outward migration of hydrogen at the Al/Sc-terminated (111) surface of Al$_{3}$Sc, 1.1 H atoms/nm², from the most stable subsurface site within 2.15 Å of the surface to the most stable surface site, tunneling neglected; rev-vdW-DF2 + harmonic transition-state theory (remark: not checked against measurements; almost no barrier, so only a formal rate); base-10 logarithm of the rate constant in s⁻¹ at 200 °C: 13.0; base-10 logarithm of the rate constant in s⁻¹ at 300 °C: 13.1; base-10 logarithm of the rate constant in s⁻¹ at 400 °C: 13.1
MoOI* → MoO* + I* on Mo(321); RPBE//rev-vdW-DF2 (remark: an earlier saddle may be higher); activation barrier relative to the adsorbed reactant: 0.06 eV
an isolated pair of neutral Cr and Y atoms, lowest electronic state found, spin-unrestricted; scalar-relativistic r2SCAN; 2M_S at R = 0.6 Å: 1; 2M_S at R = 0.7 Å: 1; 2M_S at R = 0.8 Å: 1; 2M_S at R = 0.9 Å: 1; 2M_S at R = 1 Å: 1; 2M_S at R = 1.1 Å: 1
short-circuited capacitor of tetragonal P4mm PbTiO$_{3}$(001) with Rh-terminated RhAl(001) electrodes, t$_{FE}$ = 17 cation layers, TiO$_{2}$-terminated, RhAl (CsCl type) strained to the FE lattice, sharp interfaces, single domain; r2SCAN+rVV10 (remark: not checked against measurements); average out-of-plane polar displacement of cations relative to anions in the bulk: 0.41 angstrom